DFT results

crystal	symmetry	system	functional	remark	result	observed
Mg4CdO5	Immm	(010) surface, 6.5 Å film	DFT-PBEsol	-	ionization potential 5.04 eV	-
Cr2MoSi	No. 40	-	DFT-PBE	-	density 7.470 g/cm³; mean distance to the nearest neighbour 2.379 Å; lattice constant a 4.627 Å; lattice constant b 6.617 Å; lattice constant c 6.622 Å; mean distance from Cr to its 14 nearest neighbours 2.707 Å	-
ZrTi2	P-6m2	(11-20) surface, 9.4 Å film	DFT (r2SCAN)	-	density of states within about 0.2 eV of the Fermi level 1.508 states/eV per atom	-
bcc Nb (111)	-	film 4.7 angstroms in thickness	EAM (force field)	-	surface energy 2.32 J/m²	Nb (Im-3m): mean surface energy 2.1 J/m² (high temperature, printed temperature unit doubtful)
Ta4Nb2N3	No. 12	Sb_Ta center, doped with 25% antimony	DFT-PBEsol	-	density of states within about 0.4 eV of the Fermi level 0.354 states/eV per atom	-
M'-YTaO4 (010)	-	film 16.6 angstroms in thickness	DFT (LDA)	-	electron affinity 3.75 eV	-
WGeSi (110)	No. 107	film 11.6 angstroms in thickness	RPBE	-	work function 4.39 eV	-
HfTiCo3GeSi3	Pm	-	MACE-MPA-0 (machine-learned potential)	doubtful: it relaxed to a cell whose proportions differ from the given one's by over 8%	shear modulus (Hill average) 46.25 GPa; Young's modulus (Hill average) 126.7 GPa; highest zone-centre vibration of the computed cell 364.4 cm⁻¹; energy of mixing from Ti2Co3GeSi3 and Hf2Co3GeSi3 in the Amm2 structure 2.899 meV/atom; Poisson's ratio (Hill average) 0.369; longitudinal speed of sound in a polycrystal 5.424 km/s	-